1. bare Si(100), with buckled dimers (p(2×2)), reaction GaMe3 → GaMe2* + Me* (dissociative adsorption), cell area 1.18 nm²: RPBE//r²SCAN+rVV10 (remark: not checked against measurements) adsorption energy before reaction (negative if bound) 0.22 eV, reaction energy (from the separated reactants to the product) -1.90 eV
2. amorphous SiO2 with a surface OH density of 4.1 nm⁻², etch step (*O)3SiF + HBr(g) → (*O)2SiBrF + *OH (HBr breaking the Si-O back bond), site: Si, initial bonds: F 1.56 Å, O 1.61 Å, O 1.62 Å, O 1.63 Å, bond broken: 1.63 Å, cell area: 1.45 nm²: RPBE//r²SCAN+rVV10 (remark: not checked against measurements; one patch of a glass that a learned potential made; one site of one small amorphous model; the surface is metastable, as it has a lower form) adsorption energy before reaction (negative if bound) 0.01 eV, reaction energy (from the separated reactants to the product) -0.73 eV, reaction energy (from the separated reactants to the product, at the best site found) -0.89 eV